crystal & symmetry & system & theory & result \\
\hline
ordered Ba$_{0.5}$Sr$_{0.5}$HgO$_2$ & R-3m & - & DFT-HSE06 & volume 22.1 Å³ per atom \\
CsNbCl$_3$ & P6$_3$/mmc & - & DFT-PBE & largest atomic moment 1.85 μB; magnetisation 0.22 T \\
Ag2RuO4 & Fd-3m & double counting: following, kelvin: 600 & PBEsol+DMFT at 600 K & magnetic ions' share of the states at the poorer edge of that gap 0.0 % \\
NaCoF$_4$ & P2$_1$/c & - & DFT-r2SCAN & volume 12.4 Å³ per atom \\